SrHfTeO6 [P-31c], at 600 K; r²SCAN; median speed (heat carriers along the worst direction) 1.5 km/s; median lifetime (heat carriers along the worst direction) 7.0 ps
CsGa3(SeO3)2F6 [P6_3mc, #186], 600 K; r²SCAN; median speed (heat carriers along the best direction) 1.6 km/s; median lifetime (heat carriers along the best direction) 6.1 ps
TlSbO2 [C2/c, #15], 300 K; r2SCAN+rVV10; median speed (heat carriers along the best direction) 1.9 km/s; median lifetime (heat carriers along the best direction) 8.0 ps
SrPtRuO6 [P312], at 600 K; r²SCAN; median speed (heat carriers along the best direction) 2.0 km/s; median lifetime (heat carriers along the best direction) 4.1 ps
ordered Zr0.5Ti0.5S3 [Pm, #6], 300 K; r2SCAN+rVV10; median speed (heat carriers along the best direction) 2.7 km/s; median lifetime (heat carriers along the best direction) 9.0 ps
AlCrS3 [Cmc2_1, #36], 600 K; r2SCAN+rVV10; median speed (heat carriers along the best direction) 2.8 km/s; median lifetime (heat carriers along the best direction) 11 ps
Cu2CrSe4 [I-42m], at 300 K; r2SCAN+rVV10; median speed (heat carriers along the best direction) 1.4 km/s; median lifetime (heat carriers along the best direction) 21 ps
GeTeSe [P21/m], at 600 K; r2SCAN+rVV10; median speed (heat carriers along the best direction) 1.4 km/s; median lifetime (heat carriers along the best direction) 3.0 ps
BaCr(PO4)2 [C2/m, #12], 300 K; r2SCAN+U; median speed (heat carriers along the best direction) 2.4 km/s; median lifetime (heat carriers along the best direction) 1.3 ps
BaYAgS3 [Cmcm, #63], 300 K; r²SCAN; median speed (heat carriers along the best direction) 2.0 km/s; median lifetime (heat carriers along the best direction) 6.1 ps
α-Hg2MoO4 [C2/c], at 600 K; r2SCAN+rVV10; median speed (heat carriers along the best direction) 2.0 km/s; median lifetime (heat carriers along the best direction) 5.8 ps
SrTb2S4 [Pnma, #62], 600 K; r²SCAN; median speed (heat carriers along the worst direction) 1.5 km/s; median lifetime (heat carriers along the worst direction) 6.2 ps